Calculated properties

stannite-type CuZn₂GaS₄, Cu vacancy (VCu), in the growth regime where the defect forms most readily; r²SCAN with HSE06 band edges; formation energy with Fermi level in mid gap: -0.21 eV
AlN, Sc migration by the vacancy mechanism, wurtzite, on Al's site, paired with a vacancy of Al, charge -3; RPA+ on HSE06's orbitals (remark: this method missed its lab check); migration barrier (within the (0 0 1) plane): 2.46 eV